Simulation summary

Compound & Case & Theory & Remark & ⁴³Ca Fermi-contact hyperfine constant [MHz] & Anisotropic ⁴³Ca hyperfine constant b (A∥ = a + 2b) [MHz] \\
\hline
GaN & pair made of a Ca atom occupying a Ga lattice site and an In atom occupying a Ga lattice site, charge 0, spin 1/2, about C1 symmetry, nucleus: Ca with 4 N at 2.20 to 2.26 Å, part of the defect, 2.26 Å from the atom with the most spin & hybrid DFT (HSE06) & the isotropic part lacks core polarization & -12.1 & -7.07 \\